| compound | space group | method | remark | piezoelectric constant e14 [C/m2] | piezoelectric constant e36 [C/m2] |
|---|---|---|---|---|---|
| Cu4ZrTe4 | I-42m | r2SCAN+rVV10 and r2SCAN | signs depend on the cell's orientation | 0.01 | -0.02 |